First-principles data

PET-OMat-S (machine-learned potential) predicts that ordered Ta<sub>0.5</sub>Nb<sub>0.5</sub>SnS<sub>2</sub>Se<sub>2</sub> in P-1 (remark: doubtful: it includes the strain energy of another functional's geometry) has an energy of mixing from NbSnS2Se2 and TaSnS2Se2 in the C2/m structure of -0.617 meV/atom.